Calculated properties

Nb5Mo3 [P4/mmm], at 3 GPa | HSE06 | volume: 16.6 Å³ per atom
AlCo2Ge2 [P-3m1] | HSE06 | density of states within about 0.2 eV of the Fermi level: 0.262 states/eV per atom | shear modulus (Hill average): 73.09 GPa | Young's modulus (Hill average): 189.7 GPa | elastic constant C11: 232.6 GPa | elastic constant C12: 73.08 GPa | elastic constant C13: 114.4 GPa